At the r²SCAN level, C at the asymmetric 35.4° grain boundary (1 -4 1)/(-11 -4 5) (Σ27) in L12 Al3Sc (putative ground state, 1.88 solutes/nm²) (remark: not checked against measurements) shows an average ΔE_seg per solute relative to the lowest-energy bulk site in Al3Sc (negative values favor segregation) of -1.02 eV.